Computed values

1. gaseous Ta(NH2), name: amidotantalum: r²SCAN-D4//ωB97X-D3(BJ) (remark: not checked against measurements) electron affinity (vertical) 0.20 eV, EA_ad 0.22 eV, anion VDE 0.29 eV